Computed values

bare RuAl(110), surface Ru atom (bonded to 6 Al and 4 Ru, and to C of the adsorbate; 0.1 Å above the adsorbate-free surface's top heavy atom) beside reacted GaMe3 (split into CH3Ga (on Ru), CH3 (on Ru) and CH3 (on Al and Ru)), coverage 1.00 per nm² by RPBE ΔSCF on r2SCAN+rVV10 geometries (remark: its lab check passed, but had no case like this; other products may be lower) → binding energy offset of the ruthenium 3d5/2 photoemission peak from the substrate's own peak 0.11 eV